DFT results

[PBE0-D3(BJ)//ωB97X-D3(BJ)] the gas-phase dissociative ionization e⁻ + NbO(OMe) → Nb(OMe)⁺ + O + 2 e⁻ (remark: not checked against measurements): thermochemical threshold at 0 K = 13.44 eV
[r²SCAN with half a core hole] amorphous multicomponent oxide with In, Ga and Zn cations in a mole ratio of 10:1:1, O atom (neighbours Ga at 1.88 Å (which has 4 O), In at 2.06 Å (4 O), In at 2.07 Å (5 O)), defect-free, quenched sample 4, 1 eV broadening, energy scale calibrated to ZnO's measured peak (remark: such values missed their lab check; a learned potential made the glass): O K-edge absorption threshold (taken at a cross-section of 0.25 Mb) = 531.73 eV, intensity-weighted mean energy of the O K-edge absorption (528–548 eV) = 538.55 eV, O K-edge NEXAFS peak position (1st of 3) = 535.6 eV, O K-edge absorption peak energy (2nd of 3 peaks) = 541.1 eV, O K-edge absorption peak energy (3rd of 3 peaks) = 545.7 eV
[harmonic transition-state theory on RPBE//rev-vdW-DF2] CH4* dissociation to CH3* + H* at the (111) surface of iridium: base-10 logarithm of the forward reaction rate constant in s⁻¹ at 200 °C = 2.3, base-10 logarithm of the forward reaction rate constant in s⁻¹ at 300 °C = 3.7, base-10 logarithm of the forward reaction rate constant in s⁻¹ at 400 °C = 4.8, common logarithm of the rate constant of the back reaction in s⁻¹ per site, at 300 °C and unit coverages = 7.0, reactive sticking coefficient at 300 °C (log10) = -9.8
[transition-state theory on rev-vdW-DF2//r²SCAN+rVV10] amorphous Ta2O5 with 4.7 OH per nm², reaction C5H13O3Si* + H2O → C5H14O3Si + OH* at a full inhibitor layer of trimethoxy(propyl)silane (bound by Si(nPr)(OMe)3 + H* → SiC5H13O2* + CH4O; 1.6 per nm²), 1.27 nm² cell, gas at 10 Pa (remark: r2SCAN+rVV10 missed its lab check on layers' densities and losses; one patch of a glass that a learned potential made; the loss may only thin the layer; the slab has a lower form): log10(net TOF / s⁻¹) at 150 °C, without competing reactions = -6.2, log10(net TOF / s⁻¹) at 250 °C, without competing reactions = -4.7, log10(net TOF / s⁻¹) at 350 °C, without competing reactions = -3.8, log10(net TOF / s⁻¹) at 450 °C, without competing reactions = -3.2